First-principles data

| crystal | space group | case | method | result |
|---|---|---|---|---|
| orthorhombic LaCoGe2 | Cmcm, orthorhombic | (001) facet | r2SCAN meta-GGA | electron work function 3.82 eV |
| rhombohedral RbBa3TaO6 | R-3c, rhombohedral | - | r2SCAN0 | magnetic moment per atom 0.00 μB/atom |
| cubic PdGaSn | F-43m, cubic | (111) facet | DFT (PBEsol) | surface formation energy 0.84 J/m² |
| monoclinic LiAgZn4Al2O8 | P2_1/c, monoclinic | (10-1) facet | r2SCAN meta-GGA | surface formation energy 0.95 J/m² |
| tetragonal MgNi2O4 | P4_122, tetragonal | - | r2SCAN+U | formation energy per atom -1.56 eV per atom |
| K4MgSi2Se2 | P-42m | - | HSE06 hybrid DFT | calculated smallest direct band-gap energy E_g,dir 1.92 eV; calculated E_g (with SOC) 1.15 eV |
| tetragonal Ni5Cu12O | P-4m2, tetragonal | (001) facet | r2SCAN meta-GGA | electron work function 5.31 eV |
| CdZn3In2Al2As4S4 | Cmm2 | (001) surface | r2SCAN meta-GGA | surface formation energy 0.54 J/m² |
| orthorhombic CaNi4Al | Cmmm, orthorhombic | (110) facet, spin polarisation off | DFT (PBEsol) | surface formation energy 1.69 J/m² |
| tetragonal La16Ni8O33 | P-4, tetragonal | - | r2SCAN+U | shear modulus G 68 GPa; Young's modulus 174 GPa |
| monoclinic Li4Mg2Mn2Sc3AlO12 | C2, monoclinic | - | r2SCAN+U | shear modulus G 94 GPa; Young's modulus 233 GPa |
| tetragonal Mn3ZnGa4 | P4/mmm, tetragonal | (201) facet, slab: large | RPBE | RPBE ΔE_ads(*H) -0.15 eV; RPBE ΔE_ads(*N) 0.18 eV; ΔE_H* − ΔE_N* (RPBE) -0.32 eV |